Crystal, System, Theory, Remark, Electron-impact total ionization cross section (TICS) at 20 eV [Å²], Electron-impact total ionization cross section (TICS) at 30 eV [Å²], Electron-impact total ionization cross section (TICS) at 50 eV [Å²], Electron-impact total ionization cross section (TICS) at 70 eV [Å²], Electron-impact total ionization cross section (TICS) at 100 eV [Å²], Electron-impact total ionization cross section (TICS) at 200 eV [Å²]
gaseous BF3, name: boron trifluoride, binary-encounter-Bethe (BEB) theory on Hartree-Fock orbitals with an ωB97M-V threshold, not checked against measurements; its ionization threshold is unsure, 0.177, 1.36, 2.92, 3.67, 4.10, 3.93